GdB3O6 in P-1, #2 / r²SCAN / net magnetic moment μ 0.0 μB/atom
MgWO4 in C2/m, #12 / r²SCAN+U / net magnetic moment μ 0.0 μB/atom
Rb2HfO3 in Cmce / r²SCAN0 / net magnetic moment μ 0.0 μB/atom
Ge2SeS in R3m / r²SCANh / net magnetic moment μ 0.0 μB/atom